Calculated properties

crystal & system & theory & remark & result \\
\hline
amorphous In-Ga-Zn oxide (In:Ga:Zn = 1:1:2) & Zn atom (neighbours O at 1.87, 1.96, 1.99 and 2.01 Å; nearest metal Zn at 2.90 Å; 2.32 Å from the defect) at an O vacancy (charge +1; the missing O was bonded to 1 In, 1 Ga and 2 Zn; nearest metals In at 1.6 Å, Zn at 2.3 Å, Zn at 2.5 Å, Ga at 2.7 Å and Zn at 3.5 Å) & LAK on r²SCAN geometries & not checked against measurements; a learned potential made the glass; the isotropic part lacks core polarization; this form is never the stable one in HSE06 & isotropic part of the ⁶⁷Zn hyperfine interaction -9.4 MHz; zinc-67 principal hyperfine parameter A of smallest magnitude -8.3 MHz; principal ⁶⁷Zn hyperfine coupling constant of intermediate magnitude -9.0 MHz; largest-magnitude principal value of the ⁶⁷Zn hyperfine tensor -11.0 MHz \\
sinoite (Si$_{2}$N$_{2}$O) & iron-on-silicon substitution (Fe$_{Si}$), charge -2, spin 2, about C1 symmetry, nucleus: N with 2 Si at 1.64 Å and 1 Fe at 1.98 Å, 1.98 Å from the atom with the most spin, mean of 2 alike & r²SCAN on HSE06 geometries & - & ¹⁴N nuclear quadrupole coupling constant 1.10 MHz; local spin population from Voronoi analysis 0.077 electrons \\
H-terminated Si(001)-(2×1) & reaction H* + H* → H2(g) (recombinative desorption) at the two atoms of one dimer (Ge-H and Ge-H), 2.36 nm² cell & rev-vdW-DF2//r²SCAN+rVV10 & r2SCAN+rVV10 missed its lab check on barriers & forward activation energy 2.04 eV; activation energy of the reverse reaction starting from the adsorbed products 0.93 eV \\
amorphous Ta$_{2}$O$_{5}$ surface bearing 4.7 OH groups per nm² & tetrakis(dimethylamido)hafnium adsorbed on a full inhibitor layer of acetylacetone (enol) (bound by Hacac + OH* → C5H7O2* + H2O; 3.1 per nm²), less one molecule per cell,, 1.27 nm² cell, gas at 10 Pa & transition-state theory on r²SCAN+rVV10 & not checked against measurements; one patch of a glass that a learned potential made; the slab has a lower form; with estimated vibrations & base-10 logarithm of the equilibrium fractional coverage of the intact adsorbate at 250 °C, without reactions -14.5 \\